Simulation summary

With N12, we obtain for Pd replacing Rh (Pd_Rh) in tetragonal Sn2Rh in I4/mcm (1 in 8) a near-Fermi-level density of states (DOS, window half-width ≈ 0.4 eV) of 0.382 states/eV per atom.